According to SevenNet-0 (machine-learned potential), Au$_{5}$CoSn$_{6}$ (space group P$\bar{3}$m1) has an E$_{form}$ of -0.2 eV/atom.
According to DFT (LDA), ordered AlP$_{0.25}$As$_{0.75}$ (space group R3m) has a computed band gap of 1.4 eV.